First-principles data

At the DFT-r2SCAN level, trigonal lithium cerium uranium nitride (Li₆CeU₂N₆) [No. 147] shows a mean Bader basin volume V_Bader of Li of 3.2 Å3, a mean Bader basin volume V_Bader of Ce of 18.5 Å3, a mean Bader basin volume V_Bader of U of 17.2 Å3 and a mean Bader basin volume V_Bader of N of 18.0 Å3.
At the r2SCAN with spin–orbit coupling level, orthorhombic strontium aluminum arsenide (Sr₅Al₂As₆) [No. 55] shows a r2SCAN gap with SOC of 0.51 eV.